Computed values

Task: estimate the transition-state theory on optB88-vdW//r2SCAN+rVV10 result for H2 adsorbed on amorphous HfO₂ at 6.7 OH per nm² with surface O-MoO₂Cl* formed via O-H* + MoO₂Cl₂ → O-MoO₂Cl* + HCl (1.19 nm² cell, gas at 10 Pa) (remark: not checked against measurements; one patch of a glass that a learned potential made).
Answer: log10(θ) at adsorption-desorption equilibrium for the intact molecule, 250 °C, reactions ignored -7.2

Q: What does transition-state theory on HSE06-D3(BJ)//r2SCAN+rVV10 give for bis(ethylcyclopentadienyl)ruthenium adsorbed on a full inhibitor layer of aniline (bound by aniline + OH* → C6H6N* + H2O; 4.5 per nm²) on amorphous Al2O3 with 7.2 OH per nm² (1.11 nm² cell, gas at 10 Pa) (remark: not checked against measurements; one patch of a glass that a learned potential made; the slab has a lower form; with estimated vibrations)?
A: The log10(θ) at adsorption-desorption equilibrium for the intact molecule, 250 °C, reactions ignored is -8.2.

Task: estimate the transition-state theory on rev-vdW-DF2//r2SCAN+rVV10 result for tetrakis(dimethylamido)hafnium adsorbed on a full inhibitor layer of (dimethylamino)trimethylsilane (bound by SiMe3(NMe2) + H* → SiC3H9* + C2H7N; 2.0 per nm²), less one molecule per cell, on β-Si₃N₄(0001) surface terminated with 6.0 OH nm⁻² and 6.0 NH nm⁻² (1.50 nm² cell, gas at 10 Pa) (remark: not checked against measurements; the slab has a lower form; with estimated vibrations).
Answer: log10(θ) at adsorption-desorption equilibrium for the intact molecule, 250 °C, reactions ignored -5.7

Task: estimate the transition-state theory on optB88-vdW//r2SCAN+rVV10 result for trimethylaluminium adsorbed on a full inhibitor layer of (dimethylamino)trimethylsilane (bound by SiMe3(NMe2) → SiC5H14N* + ½ H2; 2.0 per nm²) on pristine W(110) (1.48 nm² cell, gas at 10 Pa) (remark: not checked against measurements; with estimated vibrations).
Answer: log10(θ) at adsorption-desorption equilibrium for the intact molecule, 250 °C, reactions ignored -7.1

Q: What does transition-state theory on rev-vdW-DF2//r2SCAN+rVV10 give for tricarbonyl(cycloheptatriene)molybdenum adsorbed on clean (100) surface of TiN (1.16 nm² cell, gas at 10 Pa) (remark: not checked against measurements; the adsorbed molecule has a nearly broken bond)?
A: The log10(θ) at adsorption-desorption equilibrium for the intact molecule, 250 °C, reactions ignored is 0.0.

Q: What does transition-state theory on rev-vdW-DF2//r2SCAN+rVV10 give for tetrakis(tert-butoxo)hafnium adsorbed on a full inhibitor layer of butanethiol (bound by BuSH → C4H9S* + ½ H2; 5.7 per nm²), less one molecule per cell, on pristine Ru(0001) (1.57 nm² cell, gas at 10 Pa) (remark: not checked against measurements; with estimated vibrations)?
A: The log10(θ) at adsorption-desorption equilibrium for the intact molecule, 250 °C, reactions ignored is -11.0.

Task: estimate the transition-state theory on rev-vdW-DF2//r2SCAN+rVV10 result for MoF6 adsorbed on a full inhibitor layer of butylphosphonic acid (bound by BuPO3H2 + OH* → PC4H10O3* + H2O; 3.4 per nm²) on amorphous SiO₂ surface with an OH density of 4.1 nm⁻² (1.45 nm² cell, gas at 10 Pa) (remark: not checked against measurements; one patch of a glass that a learned potential made; the slab has a lower form; with estimated vibrations).
Answer: log10(θ) at adsorption-desorption equilibrium for the intact molecule, 400 °C, reactions ignored -9.6

Task: estimate the transition-state theory on r2SCAN+rVV10 result for tricarbonyl(trimethylenemethane)ruthenium adsorbed on a full inhibitor layer of butanethiol (bound by BuSH → C4H9S* + ½ H2; 5.9 per nm²) on pristine Mo(110) (1.54 nm² cell, gas at 10 Pa) (remark: not checked against measurements; with estimated vibrations).
Answer: log10(θ) at adsorption-desorption equilibrium for the intact molecule, 250 °C, reactions ignored -10.8